formula; case; functional; remark; minimum O–Zn bond length [Å]; maximum bond distance r_max(O–Zn) [Å]; surface–adsorbate O–Sn bond length [Å]
(0001)-oriented wurtzite-phase ZnO, surface-hydroxylated to 5.6 bridging OH groups/nm²; "surface O atom (bonded to 2 Zn, and to Sn of the adsorbate; 0.2 Å above the adsorbate-free surface's top heavy atom) beside the adsorbed product of the step O-H* + SnMe(NMe2)3 → O-SnMe(NMe2)2* + HNMe2, coverage 0.92 per nm²"; r2SCAN+rVV10; "the slab has an unscreened polarization field; the product may have lower forms"; 1.98; 2.18; 2.00